DFT results

compound & system & functional & remark & result \\
\hline
interstitial H in amorphous InGaZnO4 (cooling rate of 270 × 10¹² K/s) & structure 5, 168 atoms per cell, E_F = E_C, μ = ½E(H2) & DD-PBE0 & a learned potential made the glass; not checked against measurements; includes a lasting rearrangement of the glass & ΔE_f of OH adjacent to two trapped electrons at its lowest-energy site (q = -1) -1.52 eV \\
hydrogen interstitial (H_i) in amorphous In-Ga oxide with In:Ga = 3:1 & averaged over samples, E_F at the CBM, relative to ½H2 & HSE06 hybrid DFT & a learned potential made the glass; not checked against measurements & E_f at the most stable site (q = +1) -1.34 eV; minimum E_form over sites (q = -1, non-hydride structures omitted at q = -1) 1.04 eV \\